Simulation summary

Within phonons alone in r2SCAN, at 300 K, ZrScN2 (No. 129) (spin-orbit: if heavy) is found to have a r2SCAN electron-phonon resistivity at 300 K, SOC-corrected where applicable of 16.98 μΩ cm and an electron λ_mfp (300 K, r2SCAN, any SOC correction applied) of 8.0 nm.